{"formula": "FeO2 (iron oxide)", "sg": "R-3", "xc": "r²SCAN+U", "net magnetic moment μ [μB/atom]": 0.00}
{"formula": "FeN", "sg": "Fm-3m", "xc": "r²SCAN", "net magnetic moment μ [μB/atom]": 0.00}
{"formula": "AgTeO3", "sg": "P2_1/m", "xc": "r²SCAN+rVV10", "net magnetic moment μ [μB/atom]": 0.00}
{"formula": "intermetallic Mn4PdAg", "sg": "P4/mmm", "xc": "r²SCAN", "net magnetic moment μ [μB/atom]": 0.00}
{"formula": "AgBiO2 (silver bismuth oxide)", "sg": "C2/c", "xc": "HSE", "net magnetic moment μ [μB/atom]": 0.00}
{"formula": "BaCaB4O8", "sg": "C2", "xc": "r²SCAN", "net magnetic moment μ [μB/atom]": 0.00}
{"formula": "Ca(N3)2", "sg": "Fddd", "xc": "GGA-PBE", "net magnetic moment μ [μB/atom]": 0.00}
{"formula": "Ni2WSi (nickel tungsten silicide)", "sg": "P3m1", "xc": "r²SCAN", "net magnetic moment μ [μB/atom]": 0.13}
{"formula": "YbTaON2", "sg": "Pnma", "xc": "r²SCAN", "remark": "the magnetic order is undecided", "net magnetic moment μ [μB/atom]": 0.00}
{"formula": "ThNI", "sg": "P4/nmm", "xc": "r²SCAN+D4", "net magnetic moment μ [μB/atom]": 0.00}
{"formula": "Sb3O4Cl", "sg": "P2/c", "xc": "r²SCAN+rVV10", "net magnetic moment μ [μB/atom]": 0.00}
{"formula": "NaCrS (sodium chromium sulfide)", "sg": "P4/nmm", "xc": "r²SCAN", "net magnetic moment μ [μB/atom]": 0.00}
{"formula": "CoFe2Se4 (cobalt iron selenide)", "sg": "I-42m", "xc": "r²SCAN+rVV10", "net magnetic moment μ [μB/atom]": 0.43}
{"formula": "Pb2TiReO6 (lead titanium rhenium oxide)", "sg": "P-1", "xc": "HSE", "net magnetic moment μ [μB/atom]": 0.00}
{"formula": "NaSbO2", "sg": "I-4", "xc": "GGA-PBE", "net magnetic moment μ [μB/atom]": 0.00}
{"formula": "Co5O8 (cobalt oxide)", "sg": "Cmc2_1", "xc": "r²SCAN+U", "net magnetic moment μ [μB/atom]": 0.00}
{"formula": "Bi2SCl", "sg": "R-3m", "xc": "r²SCAN+rVV10", "net magnetic moment μ [μB/atom]": 0.00}
{"formula": "RaSr2I2Br4", "sg": "P-3m1", "xc": "vdW-DF3-opt2", "net magnetic moment μ [μB/atom]": 0.00}
{"formula": "CsLi2AsS4", "sg": "I-42m", "xc": "r²SCAN+rVV10", "net magnetic moment μ [μB/atom]": 0.00}
{"formula": "Li6CS", "sg": "P4/mmm", "xc": "r²SCAN+rVV10", "net magnetic moment μ [μB/atom]": 0.00}
{"formula": "Hf2MnIr", "sg": "Cmcm", "xc": "r²SCAN", "net magnetic moment μ [μB/atom]": 0.00}
{"formula": "HfSi (hafnium silicide)", "sg": "Pm-3m", "xc": "r²SCAN", "net magnetic moment μ [μB/atom]": 0.00}
{"formula": "KCuCl3", "sg": "C2/m", "xc": "HSE", "net magnetic moment μ [μB/atom]": 0.00}
{"formula": "Li13N3S2", "sg": "Amm2", "xc": "r²SCAN+rVV10", "net magnetic moment μ [μB/atom]": 0.00}
{"formula": "Ti3PO2", "sg": "Cmcm", "xc": "GGA-PBE", "net magnetic moment μ [μB/atom]": 0.00}
{"formula": "MnMo2O7 (manganese molybdenum oxide)", "sg": "R-3", "xc": "PBE+U", "remark": "the magnetic order is undecided", "net magnetic moment μ [μB/atom]": 0.00}
{"formula": "Cs3Ag2O4", "sg": "Cmcm", "xc": "r²SCAN+rVV10", "net magnetic moment μ [μB/atom]": 0.00}
{"formula": "alpha-VIr", "sg": "Cmmm", "xc": "GGA-PBE", "net magnetic moment μ [μB/atom]": 0.00}
{"formula": "SrLaRu2O6", "sg": "I4/mmm", "xc": "r²SCAN", "net magnetic moment μ [μB/atom]": 0.30}
{"formula": "intermetallic KMgBi", "sg": "P4/nmm", "xc": "GGA-PBE", "net magnetic moment μ [μB/atom]": 0.00}
{"formula": "intermetallic CeFeRh6", "sg": "P4/mmm", "xc": "r²SCAN", "net magnetic moment μ [μB/atom]": 0.00}
{"formula": "MgVO3", "sg": "Pnma", "xc": "r²SCAN", "net magnetic moment μ [μB/atom]": 0.20}